Computed values

PBEsol on HSE06 geometries predicts that a Si vacancy defect in quartz (SiO2) (P3221) (charge -3, spin 1/2, about C1 symmetry, nucleus: O with 1 Si at 1.61 Å, with the most spin) (remark: HSE06, which gave the structure, may spread the hole too far) has an isotropic ¹⁷O HFCC of -49.2 MHz, a ¹⁷O anisotropic hfi parameter (A∥ − a)/2 of -86.0 MHz, a nuclear quadrupole coupling constant of ¹⁷O of -8.87 MHz and a local spin population from Voronoi analysis of 0.578 electrons.
DFT (r2SCAN) predicts that B-doped wurtzite AlN with B on 8.33% of cation sites (uniform switching path through layered-hexagonal, (0001) film, ε_biax = 0%, one quasirandom Al44B4N48 cell) (remark: not checked against measurements) has an activation barrier for ferroelectric switching of 400.1 meV per formula unit and an end-point energy difference of the switching path (final minus initial) at fixed dopant arrangement of 0.0 meV per formula unit.
transition-state theory on r2SCAN+rVV10 gives MoO2Cl2 adsorbed on a full inhibitor layer of (dimethylamino)trimethylsilane (bound by SiMe3(NMe2) → SiC5H14N* + ½ H2; 1.9 per nm²), less one molecule per cell, on clean Ru(0001) surface (slab cell with a surface area of 1.57 nm²) (remark: not checked against measurements; with estimated vibrations) an Arrhenius desorption activation energy of the intact molecule at 400 °C of 3.47 eV, a log10 of the pre-exponential factor for molecular desorption in s⁻¹ at 400 °C of 17.4, a log10(k_des/s⁻¹) for molecular desorption at 250 °C of -16.1, a log10(k_des/s⁻¹) for molecular desorption at 400 °C of -8.6 and a log10(k_des/s⁻¹) for molecular desorption at 550 °C of -3.9.
r2SCAN+rVV10 gives anatase-phase TiO2 in which 1 Al and 1 P replace Ti atoms in a cell of 16 formula units (relaxed to zero stress, lowest-energy configuration sampled) (remark: this method missed its lab check; the rutile cell can't hold a distortion that may lower it; these methods wrongly put other TiO2 phases below rutile) a total energy with respect to the rutile phase of 9.8 meV per formula unit.
r2SCAN on HSE06 geometries gives a pair made of an In vacancy defect and substitutional Sn on the In site in InGaZnO4 (P2/m) (Ga and Zn ordered in rows, charge -1, spin 1/2, on the In site with 6 O at a mean 2.19 Å and the In site with 6 O at a mean 2.19 Å, about C1 symmetry, nucleus: Zn with 5 O at 1.97 to 2.20 Å, 2.02 Å from the atom with the most spin) a CQ(⁶⁷Zn) of -11.0 MHz and a local spin population from Voronoi analysis of 0.023 electrons.
r2SCAN-D4/SMD//B3LYP-D4 with 12 explicit outer waters gives [PtCl4(OH)2]²⁻(aq) + Cl⁻(aq) + H⁺(aq) ⇌ [PtCl5(OH)]²⁻(aq) + H2O (remark: not checked against measurements, and ωB97M-V/SMD's mean absolute error on binding constants is 1.8 log units) a log10(Keq) at T = 25 °C of 0.7.
r2SCAN+rVV10 predicts that a single Cu adatom on Ir(111) covered by one pseudomorphic Rh layer (remark: the program warned about an electronic state; the added element's arrangement is assumed) has a d_min(adatom–Rh) at the saddle point of the lowest-energy hopping path of 2.41 angstrom, a perpendicular height at the transition state for the most favourable hop, referenced to the clean surface's highest atom of 1.94 angstrom, a Bader charge at the saddle point of the lowest-barrier hop of 0.17 e and an adatom local spin magnetic moment, magnitude, by Hirshfeld analysis at the saddle of the minimum-barrier hop of 0.00 μ_B.
rev-vdW-DF2 predicts that 5L-MoS2 in the AbA/CaC/AbA/CaC/AbA configuration (stacking order: bottom → top, anions: uppercase) (remark: not checked against measurements) has a vertical distance between the adjacent surface atomic planes of layers 1 and 2, counted from the bottom of 3.020 angstrom, a vertical distance between the adjacent surface atomic planes of layers 2 and 3, counted from the bottom of 3.018 angstrom, a vertical distance between the adjacent surface atomic planes of layers 3 and 4, counted from the bottom of 3.018 angstrom and a vertical distance between the adjacent surface atomic planes of layers 4 and 5, counted from the bottom of 3.020 angstrom.
r2SCAN with spin–orbit coupling + Boltzmann transport with a constant relaxation time predicts that Nb3Te4 (P63/m) (DFT-r2SCAN optimised crystal structure) (remark: the same calculation in r2SCAN missed its lab check on Hall coefficients for a constant mean free path; without dispersion, so weakly bound layers or chains may lie too far apart; a component's sign depends on the scattering that is assumed; so anisotropic that a polycrystal's value can lie far from the mean; numerically unsure, as it hardly conducts in one direction) has an ordinary Hall effect (OHE) coefficient in a weak a-axis magnetic field at 295 K (negative for electrons) of -5.26 ×10⁻¹⁰ m³/C, a low-field ordinary RH (295 K, H ∥ c) of 116 ×10⁻¹⁰ m³/C and a direction-averaged ordinary low-field Hall coefficient RH at 295 K (negative for electrons) of 35.3 ×10⁻¹⁰ m³/C.
LAK on r2SCAN geometries gives a Zn atom (bonded to 5 O; 3.98 Å from the defect) at an O vacancy holding one H (charge -1; as H on metal; the missing O was bonded to 3 In and 1 Ga; nearest metals Ga at 1.6 Å, In at 1.7 Å, In at 2.3 Å, In at 2.5 Å and Ga at 3.7 Å) in amorphous mixed oxide of indium, gallium and zinc in the atomic proportions 3:2:1 (remark: such values missed their lab check; a learned potential made the glass; it may ionize in a larger cell; metals trap two of the electrons, and in HSE06 such forms are almost never as stable as charge +1) a ⁶⁷Zn quadrupole coupling C_Q (eQV_zz/h) of -24.2 MHz.
hybrid DFT (HSE06) gives a polar-face SiO2/4H-SiC structure with one C atom near the interface replaced by Si (4H-SiC(0001)/SiO2, Si face, interface 1, 3.8 Å inside the SiC, site coordination 4 Si) (remark: one site in one model; one charge is only metastable; this method missed its lab check) an ε_vert(+2 → +1) − E_VBM of 4H-SiC of 0.07 eV, a reorganisation energy released in charge state +1 after vertical charge transition from +2 of 0.36 eV and a ΔQ (+2/+1) of 0.9 amu^½ Å.
r2SCAN+rVV10 predicts that single Nb atom on unsupported graphene with a six-carbon hole (one ring) functionalized with F, one per rim atom on all 6 rim atoms (at the highest point of the minimum-energy path through the sheet) has a normal distance to the central plane of the 2D layer of 1.82 angstrom, a QTAIM charge of Nb of 1.27 e, a Hirshfeld magnetic moment of Nb of 2.05 μ_B, a N↑ − N↓ of 3 μ_B, a nearest-neighbor Nb–C distance of 2.05 angstrom and a nearest-neighbor Nb–F distance of 2.07 angstrom.
LC-ωPBE + transition-state theory with a kT/h prefactor predicts that near-interface trivalent germanium (two Ge back bonds, one O back bond), Al2O3 on Ge(001) (0.3 Å into the Ge from interface 2, the lower (001) face of Ge against Al2O3, total charge 0, reaction: Ge• + H2 → Ge-H + H) (remark: one path at one site in one model; the released atom ends up bonded, not free; an end point may not be fully relaxed; more than one step, with one saddle converged; not checked against measurements) has a log10(k_rev/s⁻¹) with zero-point energy correction at 125 °C of 0.5 and a log10(k_rev/s⁻¹) with zero-point energy correction at 400 °C of 5.8.
HSE06 on r2SCAN+rVV10 geometries predicts that ZrO2 with the monoclinic P21/c structure and 6.25% cationic substitution by Ge (epitaxially strained to the (111) plane of the polar phase at +2% biaxial strain, in its own lowest-energy orientation, single Zr30Ge2O64 SQS) (remark: not checked against measurements) has a theoretical bandgap (counting any defect levels) of 5.11 eV.
PBE0-D3(BJ)/SMD//B3LYP-D4 predicts that Ge–H oxidation in GeH2(SiH3)–H (SiGe model cluster) by HO2⁻(aq) (one-step oxidation, [etchant] = 1 M, 3 extra explicit H2O) (remark: this method missed its lab check) has a complexation free energy at 25 °C (reactant complex minus separated reactants) of 33.5 kJ mol⁻¹, a free energy of activation (ΔG‡) measured from the separate reactants for rupture of the Ge-H and O-O bonds to give new Ge-O and H-O bonds at 25 °C of 112.4 kJ mol⁻¹ and a product-complex free energy at 25 °C, referenced to the free reactants of -334.1 kJ mol⁻¹.
HSE06 on r2SCAN geometries gives a Zn atom (bonded to 4 O at 1.91 to 2.03 Å) in amorphous In-Zn oxide (In:Zn = 1:1) (defect-free, quenched sample 2) (remark: such values missed their lab check; a learned potential made the glass) a ⁶⁷Zn quadrupole coupling C_Q (eQV_zz/h) of -13.9 MHz.
RPBE on rescaled rev-vdW-DF2 geometries gives outward diffusion of C at the Si-terminated C54-TiSi2(111) surface (axes a < b < c, 1.5 C atoms/nm², from its most stable site 2.15 to 4.3 Å deep to that up to 2.15 Å deep) (remark: not checked against measurements; the clean surface is partly reconstructed) an overall energy barrier without zero-point correction of 0.43 eV.
r2SCAN on HSE06 geometries predicts that a pair made of an interstitial H atom and a N-on-O antisite defect in sinoite (Si2N2O) (charge +1, spin 1/2, about Cs symmetry, nucleus: Si with 1 O at 1.62 Å and 3 N at 1.72 to 1.73 Å, 3.84 Å from the atom with the most spin, mean of 2 alike) (remark: the isotropic part lacks core polarization) has an isotropic hyperfine constant a(²⁹Si) of 2.69 MHz and an axial component b of the ²⁹Si hyperfine tensor (A∥ = a + 2b) of -0.24 MHz.
r2SCAN on r2SCAN+rVV10 geometries gives the 6-cation-layer free-standing (10-10) slab of hexagonal wurtzite AlN (P63mc) ((2×1) surface cell of 31 Å², 2 HCl adsorbed per side) (remark: not checked against measurements; sensitive to the arrangement of H) an unsigned vacuum potential jump ΔV_vac between opposite faces of 0.00 eV.
DFT (r2SCAN) predicts that a Zn atom (bonded to 4 O; 3.53 Å from the defect) at interstitial H (charge +1; as a hydroxyl; nearest metals Zn at 2.5 Å, Zn at 2.5 Å, Zn at 2.6 Å, Zn at 2.7 Å and Zn at 2.8 Å) in amorphous In-Zn oxide (In:Zn = 1:5) (remark: such values missed their lab check; a learned potential made the glass; includes a lasting rearrangement of the glass) has a ⁶⁷Zn quadrupole coupling C_Q (eQV_zz/h) of 29.3 MHz and an EFG asymmetry parameter η of 0.50.
PBE0-D3(BJ) on r2SCAN+rVV10 geometries predicts that the reaction Al-O + H2O → Al-OH + H-O of one molecule with one Al-O bond in non-crystalline Al3O3N (one site selected as typical, initial bond length 1.72 Å, attacked Al linked to 3 O and 1 N, leaving-group O to 3 Al at 109° and 144° to the bond being broken) (remark: the same calculation in r2SCAN+rVV10 missed its lab check on reaction energies; a learned potential made the glass; other bonds change too; the search is unsure in glasses with a metal; the attacked bond doesn't fully break; includes a lasting rearrangement of the glass) has an energy change on reaction, starting from the free gas and the gas-free glass (negative when favoured) of 0.84 eV.
r2SCAN-D4/SMD//B3LYP-D4 gives the aqueous cleavage of the Si-F bond of Si(OSiH3)3-F (a cluster model of fluorinated SiO2) by water (helped by H3PO4) (3 further explicit waters, etchant at 1 mol/L, associative path) (remark: this method missed its lab check) an effective activation Gibbs energy at 25 °C (maximum rise above the lowest preceding minimum, reactants included) of 62.8 kJ mol⁻¹ and a log10 of the per-bond transition state theory rate in s⁻¹ at 25 °C in 1 M etchant of 1.8.
optB88-vdW//rev-vdW-DF2 predicts that atomic Zn adsorbed on Ni(111) (remark: the same calculation in rev-vdW-DF2 missed its lab check) has a chemisorption or physisorption energy (negative if bound) of -1.49 eV and a formation energy referenced to solid Zn of -0.43 eV.
RPBE//r2SCAN+rVV10 predicts that the reaction C5H4N* + H2 → pyridine + H* at a full inhibitor layer of pyridine (bound by pyridine → C5H4N* + ½ H2; 4.5 per nm²) on clean TiN(100) surface (slab cell with a surface area of 1.78 nm²) (remark: r2SCAN+rVV10 missed its lab check on layers' densities and losses) has an activation energy Ea referenced to the adsorbed state of 0.62 eV, a transition-state energy relative to the separated reactants of 0.88 eV, a reaction energy to the adsorbed products, relative to the separated reactants of -0.12 eV, a net reaction energy with reactants and products at infinite separation of -0.76 eV and a by-product desorption energy of -0.65 eV.